DFT results

DFT-r2SCAN predicts that Mg3Rh2CuIn3 (space group P-62m) has an imaginary part of the interband dielectric function at 0.5 eV of 121, an imaginary part of the interband dielectric function at 0.75 eV of 60, an imaginary part of the interband dielectric function at 1 eV of 41, an imaginary part of the interband dielectric function at 1.25 eV of 32, an imaginary part of the interband dielectric function at 1.5 eV of 25 and an imaginary part of the interband dielectric function at 2 eV of 14.